Computed values

Q: What does PET-MAD-S 1.6 (machine-learned potential) give for MgCd3Se2Te2 (#35)?
A: The cell volume per atom is 31.4 A^3/atom.

Q: What does SevenNet-0 (machine-learned potential) give for CuMn2InTe4 (#121)?
A: The cell volume per atom is 31.5 A^3/atom.

Q: What does HSE06 give for ScZrFeGe2 (#12)?
A: The cell volume per atom is 16.7 A^3/atom.

Q: What does PBEsol give for Sc4SiGe3 (#2) (P-1 atomic arrangement with 25% mixed pairs)?
A: The cell volume per atom is 18.4 A^3/atom.